We ran rev-vdW-DF2 on the neutral Ba vacancy (12-fold site) in Ba3Nb2S7 [I4/mmm] (pure-element reservoirs, 24-atom supercell) (remark: doubtful: it includes the strain energy of another functional's geometry) and found that its E_form is 5.65 eV.
We ran optB88-vdW on the neutral Te vacancy in HfTe2 [P-3m1] (in-plane strain: -2.4% biaxial, plane: (0001), cell size: 27 atoms, μ_Hf at the Hf-rich limit) (remark: doubtful: it includes the strain energy of another functional's geometry) and found that its E_form is 1.57 eV.
When the neutral Hg vacancy (site 2 of 3) in Hg6S2Se3Te [P-4m2] (pure-element reservoirs, 24-atom supercell) is calculated with DFT-r2SCAN, the E_form is 0.88 eV.
When the neutral B interstitial in Nb4Ir3Rh [Pmmm] (pure-element reservoirs, 32-atom supercell) is calculated with DFT-r2SCAN, the E_form is 0.03 eV.
When the neutral Sb vacancy (next to 1 Ga and 3 In) in ordered In0.75Ga0.25Sb [Pmm2] (pure-element reservoirs, 32-atom supercell) is calculated with DFT-PBEsol (remark: doubtful), the E_form is 2.23 eV.
We ran DFT (LDA) on a neutral Fe-on-Cu antisite defect in Sc8FeCu2 [C2/m] (pure-element reservoirs, 33-atom supercell) (remark: doubtful: it includes the strain energy of another functional's geometry) and found that its E_form is 0.62 eV.
We ran DFT-PBEsol on a neutral S-on-Te antisite defect (site 1 of 2) in Zn4SSeTe2 [R3m] (pure-element reservoirs, 32-atom supercell) and found that its E_form is -0.79 eV.
We ran DFT-PBEsol on the neutral Yb vacancy in Yb2Pd2In [P4/mbm] (pure-element reservoirs, 40-atom supercell) and found that its E_form is 3.09 eV.
When a neutral Ga-on-As antisite defect (site 2 of 2) in ordered GaAs0.8Sb0.2 [I-4m2] (pure-element reservoirs, 30-atom supercell) is calculated with DFT (LDA) (remark: doubtful: it includes the strain energy of another functional's geometry), the E_form is 1.70 eV.
We ran DFT-PBEsol on the neutral C interstitial in La8Ge5As [I-4] (pure-element reservoirs, 28-atom supercell) and found that its E_form is 1.28 eV.
We ran DFT-r2SCAN on a neutral Rb interstitial in RbNiInCl6 [P312] (27-atom cell, from the pure elements) and found that its E_form is -1.41 eV.
We ran DFT-PBEsol on the neutral H interstitial in double perovskite La2CoPtO6 (pure-element reservoirs, 40-atom supercell) and found that its E_form is 0.47 eV.